DFT results

Within r2SCAN, barium hexafluoroiridate(IV) (BaIrF6) [#166] is found to have a ⟨V_Bader⟩(Ba) of 23.0 Å^3, a ⟨V_Bader⟩(Ir) of 12.3 Å^3 and a ⟨V_Bader⟩(F) of 13.7 Å^3.
K8 Sr1 Te6 [#121] was studied in r2SCAN+rVV10, where its ⟨V_Bader⟩(K) equals 22.9 Å^3, its ⟨V_Bader⟩(Sr) equals 24.6 Å^3 and its ⟨V_Bader⟩(Te) equals 58.6 Å^3.
C14 W2Co3Si was studied in r2SCAN, where its ⟨V_Bader⟩(W) equals 14.2 Å^3, its ⟨V_Bader⟩(Co) equals 10.6 Å^3 and its ⟨V_Bader⟩(Si) equals 10.7 Å^3.
Cr2 In1 Se6 Tl3 [#12] was studied in r2SCAN+rVV10, where its ⟨V_Bader⟩(Tl) equals 28.4 Å^3, its ⟨V_Bader⟩(In) equals 16.6 Å^3, its ⟨V_Bader⟩(Cr) equals 11.2 Å^3 and its ⟨V_Bader⟩(Se) equals 27.9 Å^3.
Within r2SCAN, Mg3 Pd1 Zn2 [#65] is found to have a ⟨V_Bader⟩(Mg) of 6.0 Å^3, a ⟨V_Bader⟩(Pd) of 29.9 Å^3 and a ⟨V_Bader⟩(Zn) of 26.0 Å^3.
Within r2SCAN, Mg1 Pr1 Pt1 [#189] is found to have a ⟨V_Bader⟩(Pr) of 21.9 Å^3, a ⟨V_Bader⟩(Mg) of 7.9 Å^3 and a ⟨V_Bader⟩(Pt) of 39.1 Å^3.
Within r2SCAN, Ca1 O8 Sr2 V2 [#166] is found to have a ⟨V_Bader⟩(Sr) of 16.0 Å^3, a ⟨V_Bader⟩(Ca) of 13.1 Å^3, a ⟨V_Bader⟩(V) of 7.2 Å^3 and a ⟨V_Bader⟩(O) of 14.9 Å^3.
Within r2SCAN+rVV10, Ag2 Cs1 K3 Sb2 [#6] is found to have a ⟨V_Bader⟩(Cs) of 39.4 Å^3, a ⟨V_Bader⟩(K) of 24.6 Å^3, a ⟨V_Bader⟩(Ag) of 33.0 Å^3 and a ⟨V_Bader⟩(Sb) of 51.9 Å^3.
Within r2SCAN, Au1 Nb2 Pd9 [#123] is found to have a ⟨V_Bader⟩(Nb) of 12.7 Å^3, a ⟨V_Bader⟩(Pd) of 15.7 Å^3 and a ⟨V_Bader⟩(Au) of 18.0 Å^3.
Ca1 In2 Zn1 [#63] was studied in r2SCAN, where its ⟨V_Bader⟩(Ca) equals 15.3 Å^3, its ⟨V_Bader⟩(Zn) equals 21.0 Å^3 and its ⟨V_Bader⟩(In) equals 29.1 Å^3.
Within r2SCAN+U, inverse spinel nickel(II) aluminate [#74] is found to have a ⟨V_Bader⟩(Ni) of 10.5 Å^3, a ⟨V_Bader⟩(Al) of 3.2 Å^3 and a ⟨V_Bader⟩(O) of 12.3 Å^3.
MgRh2Ge [Fm-3m] was studied in r2SCAN, where its ⟨V_Bader⟩(Mg) equals 4.8 Å^3, its ⟨V_Bader⟩(Rh) equals 18.4 Å^3 and its ⟨V_Bader⟩(Ge) equals 13.8 Å^3.
Mg1 S1 Se1 Zn1 [#156] was studied in r2SCAN, where its ⟨V_Bader⟩(Mg) equals 6.4 Å^3, its ⟨V_Bader⟩(Zn) equals 14.3 Å^3, its ⟨V_Bader⟩(Se) equals 38.7 Å^3 and its ⟨V_Bader⟩(S) equals 31.7 Å^3.
Mg4Ag2Ga [R-3m] was studied in r2SCAN, where its ⟨V_Bader⟩(Mg) equals 7.7 Å^3, its ⟨V_Bader⟩(Ag) equals 40.0 Å^3 and its ⟨V_Bader⟩(Ga) equals 29.4 Å^3.
Within r2SCAN+rVV10, Bi1 Sc2 Se6 Tl3 [#12] is found to have a ⟨V_Bader⟩(Tl) of 29.6 Å^3, a ⟨V_Bader⟩(Bi) of 23.0 Å^3, a ⟨V_Bader⟩(Sc) of 11.1 Å^3 and a ⟨V_Bader⟩(Se) of 31.6 Å^3.
Al1 Ga3 Ir4 Y2 [#115] was studied in r2SCAN, where its ⟨V_Bader⟩(Y) equals 15.2 Å^3, its ⟨V_Bader⟩(Ir) equals 25.6 Å^3, its ⟨V_Bader⟩(Ga) equals 13.2 Å^3 and its ⟨V_Bader⟩(Al) equals 6.8 Å^3.
Within r2SCAN, Rb2PtClF3 [Amm2] is found to have a ⟨V_Bader⟩(Rb) of 25.5 Å^3, a ⟨V_Bader⟩(Pt) of 22.0 Å^3, a ⟨V_Bader⟩(Cl) of 31.1 Å^3 and a ⟨V_Bader⟩(F) of 15.4 Å^3.
LaNiCuAl [R3m] was studied in r2SCAN, where its ⟨V_Bader⟩(La) equals 23.9 Å^3, its ⟨V_Bader⟩(Ni) equals 21.0 Å^3, its ⟨V_Bader⟩(Cu) equals 19.8 Å^3 and its ⟨V_Bader⟩(Al) equals 12.1 Å^3.
Within r2SCAN+rVV10, Pa2 Rb3 Sc1 Te6 [#12] is found to have a ⟨V_Bader⟩(Rb) of 29.3 Å^3, a ⟨V_Bader⟩(Sc) of 12.8 Å^3, a ⟨V_Bader⟩(Pa) of 24.5 Å^3 and a ⟨V_Bader⟩(Te) of 46.9 Å^3.
C10H22N4S2 [#14] was studied in r2SCAN+rVV10, where its ⟨V_Bader⟩(C) equals 9.4 Å^3, its ⟨V_Bader⟩(H) equals 5.7 Å^3, its ⟨V_Bader⟩(N) equals 13.9 Å^3 and its ⟨V_Bader⟩(S) equals 31.1 Å^3.
Within r2SCAN, rhodium(III) fluoride (RhF3) [#167] is found to have a ⟨V_Bader⟩(Rh) of 11.7 Å^3 and a ⟨V_Bader⟩(F) of 11.7 Å^3.
Within r2SCAN, Ba2 O6 Rh1 Sc1 [#225] is found to have a ⟨V_Bader⟩(Ba) of 21.1 Å^3, a ⟨V_Bader⟩(Sc) of 8.2 Å^3, a ⟨V_Bader⟩(Rh) of 10.0 Å^3 and a ⟨V_Bader⟩(O) of 12.3 Å^3.
Cu1 Ge4 Ir3 Y2 [#115] was studied in r2SCAN, where its ⟨V_Bader⟩(Y) equals 15.3 Å^3, its ⟨V_Bader⟩(Ir) equals 23.4 Å^3, its ⟨V_Bader⟩(Cu) equals 14.0 Å^3 and its ⟨V_Bader⟩(Ge) equals 15.5 Å^3.
Within r2SCAN+rVV10, K2DySbTe4 [P2/m] is found to have a ⟨V_Bader⟩(K) of 22.5 Å^3, a ⟨V_Bader⟩(Dy) of 18.1 Å^3, a ⟨V_Bader⟩(Sb) of 25.1 Å^3 and a ⟨V_Bader⟩(Te) of 47.9 Å^3.
Within r2SCAN+U, Ce2 O9 Se3 [#62] is found to have a ⟨V_Bader⟩(Ce) of 17.1 Å^3, a ⟨V_Bader⟩(Se) of 16.2 Å^3 and a ⟨V_Bader⟩(O) of 14.2 Å^3.
Within r2SCAN, Cu6Hg3Sb4S12 [R3] is found to have a ⟨V_Bader⟩(Cu) of 13.9 Å^3, a ⟨V_Bader⟩(Hg) of 24.1 Å^3, a ⟨V_Bader⟩(Sb) of 24.7 Å^3 and a ⟨V_Bader⟩(S) of 24.1 Å^3.
Within r2SCAN+rVV10, anti-Ruddlesden-Popper Sr4P2O [#139] is found to have a ⟨V_Bader⟩(Sr) of 19.6 Å^3, a ⟨V_Bader⟩(P) of 44.3 Å^3 and a ⟨V_Bader⟩(O) of 15.4 Å^3.
Within r2SCAN, Al1 B2 Fe5 Mo2 [#127] is found to have a ⟨V_Bader⟩(Mo) of 13.3 Å^3, a ⟨V_Bader⟩(Fe) of 11.7 Å^3, a ⟨V_Bader⟩(Al) of 5.3 Å^3 and a ⟨V_Bader⟩(B) of 7.6 Å^3.
Within r2SCAN+U, Mo2 O15 P4 [#14] is found to have a ⟨V_Bader⟩(Mo) of 9.9 Å^3, a ⟨V_Bader⟩(P) of 2.8 Å^3 and a ⟨V_Bader⟩(O) of 16.6 Å^3.
Within r2SCAN, B4 Ta2 V1 [#71] is found to have a ⟨V_Bader⟩(Ta) of 12.6 Å^3, a ⟨V_Bader⟩(V) of 8.6 Å^3 and a ⟨V_Bader⟩(B) of 8.7 Å^3.
Within r2SCAN, Ge6 Nb2 Ta1 [#21] is found to have a ⟨V_Bader⟩(Ta) of 15.0 Å^3, a ⟨V_Bader⟩(Nb) of 14.5 Å^3 and a ⟨V_Bader⟩(Ge) of 16.8 Å^3.
Within r2SCAN, Ir4 Rh1 Y5 [#123] is found to have a ⟨V_Bader⟩(Y) of 13.8 Å^3, a ⟨V_Bader⟩(Rh) of 24.8 Å^3 and a ⟨V_Bader⟩(Ir) of 26.4 Å^3.